Computed values

crystal; space group; system; method; density of states within about 0.4 eV of the Fermi energy [states/eV per atom]
NbMoB2; Amm2; Ta substituting for Nb, 1 in 7; r2SCAN; 0.360
Hf5FeSb2; C2/c; Zn substituting for Fe, 1 in 4; PBEsol; 0.928